Computed values

## La2Pd3Zn6 (P-62m)
DFT (r2SCAN) results
occupation n_3d per Zn atom: 10
barycentre of the filled part of the Zn 3d band referenced to the Fermi energy: -7.46 eV

## half-Heusler HfPtSn
DFT (r2SCAN) results
C11: 235 GPa
C12: 113 GPa
C44: 82.9 GPa